| Crystal | Space group | Method | Result |
|---|---|---|---|
| Bi$_3$InSi$_6$O$_{18}$ | P3 | a fit to the RPA's screening (on r²SCAN's bands) | inverse screening length 1.34 Å⁻¹ |
| ScTaC | Pmmn | DFT-r2SCAN | ΔE$_f$ -0.63 eV per atom |